amorphous InGaZnO4 of low density (4.75 g/cm³), O atom (of a hydroxyl; neighbours Ga at 1.94 Å (which has 4 O), Zn at 2.19 Å (4 O), Zn at 2.21 Å (4 O); H at 0.989 Å; 0.99 Å from the defect) at interstitial H (charge +1; as a hydroxyl; nearest metals Ga at 2.4 Å, Ga at 2.6 Å, Zn at 2.7 Å, Zn at 2.9 Å and In at 3.2 Å) | HSE06 on r2SCAN geometries (remark: such values missed their lab check; a learned potential made the glass) | quadrupole coupling C_Q of ¹⁷O -4.56 MHz | field-gradient asymmetry η 0.82